With r²SCAN, we obtain for orthorhombic BaMgS2 in #59 an average volume per atom of 25.5 Å3/atom.

With PET-OMat-S (machine-learned potential), we obtain for neutral As_i in monoclinic GaAlAs2 in #6 (48-atom cell, from the pure elements) a defect formation enthalpy ΔHf of 2.99 eV.

With r2SCAN+rVV10, we obtain for the (001) surface of Ti5CN4 in I4/mmm (10.6 Å film) a work function φ of 2.75 eV.

Calculations on tetragonal MgSc2Pd3 in #123 with r²SCAN yield a near-Fermi-level density of states (DOS, window half-width ≈ 0.4 eV) of 0.498 states/eV per atom.

Calculations on tetragonal MgAg2GeO4 in #82 with GGA-PBEsol (remark: without LO-TO splitting) yield a highest-frequency Γ mode without LO–TO splitting of 737 cm-1.

With r2SCAN+D3(BJ), we obtain for Au_Zn in tetragonal V2Ir3Zn in #123 (1 in 4) a near-Fermi-level density of states (DOS, window half-width ≈ 0.4 eV) of 0.836 states/eV per atom.

With rev-vdW-DF2, we obtain for monoclinic Sc2TaBC in #5 (remark: doubtful: it includes the strain energy of another functional's geometry) a formation energy of -0.48 eV atom⁻¹.

With r²SCAN, we obtain for a (110) slab of orthorhombic Ni5Si2 in #66 (10.0 Å film) a mean nearest-neighbour distance of 2.291 Å, a z_max − z_min of the slab's atomic positions of 9.039 Å and a shortest interatomic contact of 2.237 Å.

With r2SCAN+rVV10, we obtain for the (11-20) surface of HgZn4STe4 in R3m (8.5 Å film) an ionization potential of 5.48 eV.

Calculations on neutral V_Au (11-fold site) in trigonal Ni2AuIn2 in #156 (30-atom cell) with GGA-PBEsol yield a near-Fermi-level density of states (DOS, window half-width ≈ 0.4 eV) of 0.615 states/eV per atom.

With MACE-MPA-0 (machine-learned potential), we obtain for monoclinic K2CdCl4 in #12 a formation energy of -1.69 eV atom⁻¹.

Calculations on a (11-20) slab of rhombohedral Pb4SSe2Te in #160 (6.5 Å film) with HSE yield a calculated minimum direct band gap of 1.325 eV.

With r²SCAN, we obtain for a (001) slab of tetragonal K2TlVSe4 in #121 (15.3 Å film) an electron affinity of 4.40 eV.

Calculations on the (100) surface of HfVGa in P4/nmm (5.5 Å film) with GGA-PBEsol yield an E_surf of 2.49 J/m2.

Calculations on neutral La_Ca in tetragonal CaLaZn in #107 (27-atom cell, from the pure elements) with HSE (remark: doubtful: it includes the strain energy of another functional's geometry) yield a defect formation enthalpy ΔHf of -0.19 eV.

Calculations on Sc2TiB6 in P6/mmm with MACE-MPA-0 (machine-learned potential) yield a VRH shear modulus G of 190.1 GPa, a Hill-averaged Young's modulus of 434.5 GPa, a C11 of 518.1 GPa, a C12 of 60.61 GPa, a C13 of 80.94 GPa and a C33 of 361.9 GPa.